Calculated properties

crystal & space group & theory & lattice constant a [Å] & lattice constant b [Å] & lattice constant c [Å] & density [g/cm³] & mean distance to the nearest neighbour [Å] & shortest distance between two atoms [Å] \\
\hline
NbHf$_2$N$_3$ & Cmcm & DFT-PBEsol & 4.458 & 13.37 & 4.453 & 12.31 & 2.205 & 2.181 \\